Calculated properties

clean Ge(100)-p(2×2) with buckled dimers, surface Ge atom (bonded to 4 Ge, and to Ti of the adsorbate; 1.7 Å below the adsorbate-free surface's top heavy atom) beside the adsorbed product of the step TiCl4 → TiCl3* + Cl*, surface concentration Γ = 0.78 nm⁻² by r²SCAN on r²SCAN+rVV10 geometries (remark: the product may have lower forms) → net Bader charge of the germanium atom in the ground state -0.24 e, final-state Bader charge of Ge, including the core-hole charge -0.53 e